Simulation summary

crystal  space group  case  theory  result
rhombohedral CuGaAl  R-3m  -  r2SCAN meta-GGA  B0 101 GPa
monoclinic HfVS4  P2/m  -  r2SCAN+rVV10  net spin moment 0.17 Bohr magnetons per atom
tetragonal Rb3Nb8O12 (001) surface  I4/mmm  -  r2SCAN meta-GGA  work function 1.25 eV
Na3Ga3SiSe8  P4/nbm  -  r2SCAN+rVV10  formation enthalpy -0.91 eV atom⁻¹
tetragonal La3BiO3  P42/mnm  -  r2SCAN+rVV10  V/N 22.4 Å3/atom
hexagonal Al2GeC  P63/mmc  -  r2SCAN meta-GGA  net spin moment 0.00 Bohr magnetons per atom
NaBaGeTaO6  F-43m  ion: Cu, by: interstitial, directions: 1  HSE06 (on a learned potential's structures, which DFT didn't relax again where its forces were small, with any size correction from that potential's own relaxations, and in HSE06's lattice)  HSE06-calculated migration energy Em of Cu_i along the easiest route 2.87 eV
NaInSn3Se2S6  P-3m1  -  HSE06 hybrid DFT  computed band gap 1.99 eV